compound & case & functional & Ge-Si WBO (bond to leaving group) & central Ge atomic charge (IAO) [e] & IAO-derived partial atomic charge on the Si being displaced [e] \\
\hline
the second transition state in the aqueous cleavage of the Ge-Si bond of Ge(SiH3)(OH)F-SiH3 (a cluster model of SiGe) by water & 3 further explicit waters, in pure water, associative path; at this point: Ge-Si breaks & ωB97M-V/SMD//B3LYP-D4 & 0.08 & 1.35 & -0.27 \\